| Crystal | Symmetry | Case | Theory | Remark | Result |
|---|---|---|---|---|---|
| Al2Fe | Fd-3m | neutral Al vacancy (V_Al) (12-fold site), 24-atom cell, Al-rich | LAK | doubtful: it includes the strain energy of another functional's geometry | ΔE_f 1.85 eV |
| MnCs2F2Cl4 | I4/mmm | (100)-oriented surface, 3.4 Å film | PBEsol | - | EA 4.75 eV |
| Zn5Ir6Ge | Cmmm | - | PBEsol | - | mean density of states in a window of roughly ±0.4 eV centred on E_F 0.503 states/eV per atom; Hill-averaged shear modulus G_H 98.66 GPa; Hill-averaged Young's modulus 260.5 GPa; Poisson's ratio from the Hill-averaged bulk and shear moduli 0.320; longitudinal sound speed in the polycrystalline material 4.828 km/s; transverse sound velocity v_t of the polycrystalline aggregate 2.484 km/s |
| Al3GaP2As2 | P3m1 | (11-20)-oriented surface, 9.8 Å film | LDA | doubtful: it includes the strain energy of another functional's geometry | surface energy per unit area 0.87 J m-2 |
| AlB2-type yttrium diboride | P6/mmm | O-on-B substitution (O_B), 1 in 16 | SevenNet-l3i5 (machine-learned potential) | - | substitution energy -2.15 eV |
| InAu2SnBi | C2/m | (001) surface, 8.1 Å film | PBEsol | - | surface energy per unit area 0.45 J m-2 |
| Tl3Sb2AsTe6 | C2/m | - | HSE06 | - | calculated energy band gap 0.60 eV |
| Ta5Se2 | - | neutral Se vacancy in a sheet, 28-atom cell, Se-rich | AM05 | doubtful: it includes the strain energy of another functional's geometry | ΔE_f 2.69 eV |